compound	symmetry	theory	remark	formation energy from the elements [eV atom⁻¹]
PbZn3Se3Te	Pmm2	r²SCAN	-	-0.62
Ge4SSe2Te	No. 160	optB88-vdW	doubtful: it includes the strain energy of another functional's geometry	-0.27